Task: estimate the LAK on r2SCAN geometries result for an O atom (bonded to 1 In and 3 Zn; 2.67 Å from the defect) at an O vacancy (charge +2; the missing O was bonded to 3 In and 1 Zn; nearest metals In at 2.4 Å, In at 2.6 Å, Zn at 2.8 Å, In at 3.2 Å and Zn at 3.3 Å) in amorphous InGaZnO4 of low density (5.24 g/cm³) (remark: such values missed their lab check; a learned potential made the glass; includes a lasting rearrangement of the glass).
Answer: electric quadrupole coupling constant C_Q of the O-17 nucleus -2.25 MHz

Task: estimate the ωB97M-V//ωB97X-D3(BJ) result for gaseous MoCl(OEt) (name: chloro(ethoxo)molybdenum).
Answer: E(cation//cation) − E(cation//neutral) -0.47 eV and energy change on structural relaxation of the anion after vertical electron attachment -0.46 eV

Task: estimate the r2SCAN+rVV10 result for the etch step (*Si)3Si• + SF4(g) → (*Si)3SiF + SF3(g) (the dangling bond taking F from SF4) on Si(111), with one F on each top Si atom (1.15 nm² cell).
Answer: d(Si–F) of the new bond in the product 1.60 Å

Q: What does PBEsol give for a defect pair of a missing oxygen atom and chlorine on the oxygen site in monoclinic ZrO2 (P2_1/c, No. 14) (lowest-energy state along the hop path) (remark: a rival form or path lies close; not checked against measurements)?
A: The min eig(Pij), elastic dipole tensor, q = +1, EF − E_VBM = 0 (positive for expansion) is -3.8 eV, the middle eigenvalue of the elastic dipole tensor, charge state +1, EF at the valence band maximum (positive for lattice expansion) is 3.5 eV and the highest principal component of the elastic dipole tensor, P_max (charge state +1, Fermi level at the valence band maximum, positive for expansion of the host) is 14.5 eV.

Q: What does B2GP-PLYP-D3(BJ)//ωB97X-D3(BJ) give for the gas-phase dissociation HfCl4(SMe2) → HfCl4 + Me2S (remark: not checked against measurements)?
A: The bond dissociation energy D_0 is 0.89 eV.

Task: estimate the harmonic transition-state theory on optB88-vdW//rev-vdW-DF2 result for the reaction HCOOH* → CHOH* + O* on Mo(110) precovered with 8.9 Cl per nm² (1.12 nm² cell) (remark: the same calculation in rev-vdW-DF2 missed its lab check on clean surfaces' barriers; the layer rearranges into a higher form than its reference, and a lower one may exist).
Answer: log10 of the forward rate constant in s⁻¹ at 200 °C 3.9, log10 of the forward rate constant in s⁻¹ at 300 °C 4.9, log10 of the forward rate constant in s⁻¹ at 400 °C 5.6 and 300 °C reverse rate constant per site at unit coverages, log10(k/s⁻¹) 4.3

Task: estimate the ωB97M-V//ωB97X-D3(BJ) result for the gas-phase dissociative ionization e⁻ + TiCpH → TiH + Cp⁺ + 2 e⁻ (remark: not checked against measurements; unsure, as CCSD(T) disagrees).
Answer: Eth (thermochemical, 0 K) 12.69 eV

Q: What does scalar-relativistic Hartree-Fock give for an isolated pair of neutral Zn and Kr atoms (lowest electronic state found, relative to the separate atoms) (remark: not checked against measurements)?
A: The interaction energy at a separation of 2 Å is 3.910 eV, the interaction energy at a separation of 2.2 Å is 2.381 eV, the interaction energy at a separation of 2.4 Å is 1.508 eV, the interaction energy at a separation of 2.6 Å is 0.972 eV, the interaction energy at a separation of 2.8 Å is 0.629 eV and the interaction energy at a separation of 3 Å is 0.405 eV.

Q: What does HISS give for yttrium on the silicon site in quartz (SiO2) (P3_221, No. 154) (N↑ − N↓ equivalent to 2 μB at q = +1 and 1 μB at q = 0) (remark: it has rearranged away from the named sites; the same atoms are lower as another defect; this method missed its lab check)?
A: The transition level ε(1+/0) measured from the VBM is 1.73 eV and the transition level ε(1+/0) measured down from the CBM is 7.25 eV.

Task: estimate the HSE06 ΔSCF on r2SCAN+rVV10 geometries result for a Hf atom (in Cl2Hf; bonded to 2 Cl, and to 3 N of the surface) of reacted HfCl4 (split into Cl2Hf (on N and Si) and 2 × Cl (on Si)) on β-Si3N4 (10-10) surface without adsorbates (coverage 0.76 × 10¹⁴ cm⁻²) (remark: its lab check passed, but had no case like this; its calibration, in a metal, may not carry over; other products may be lower; less sure, as electrons probably drifted into a level that the hole pulls down; less sure for a transition metal in a compound).
Answer: Hf 4f7/2 core ionization energy (relative to the vacuum level of the surface with no adsorbate, calibrated using one experimental peak) 23.00 eV

Q: What does rev-vdW-DF2 give for the surface reaction N2_ads → 2 N_ads at the Co/Si-terminated (100) surface of CoSi (remark: this method missed its lab check)?
A: The activation energy (Ea) relative to the adsorbed reactant state is 2.61 eV and the transition-state energy relative to the gas-phase reactant is 1.60 eV.

Q: What does PBEsol give for Pca2₁ HfO2 with 3.12% Mg on cation sites, compensated by vacancies on 1.56% of O sites ((001)-oriented film at +3% biaxial strain, single Hf31MgO63 special quasirandom structure) (remark: not checked against measurements)?
A: The calculated band-gap energy (counting any defect levels) is 3.79 eV.